Within r2SCAN on HSE06 geometries, a complex of a Cl-for-O substitution and an O vacancy (Cl_O–V_O) in baddeleyite (ZrO2) (charge 0, spin 1/2, on the O site with 3 Zr at a mean 2.09 Å and the O site with 3 Zr at a mean 2.09 Å, about C1 symmetry, nucleus: Zr with 5 O at 2.11 to 2.34 Å and 1 Cl at 2.42 Å, with the most spin) (remark: not checked against measurements) is found to have a quadrupole interaction constant eQV_zz/h for zirconium-91 of -39.6 MHz.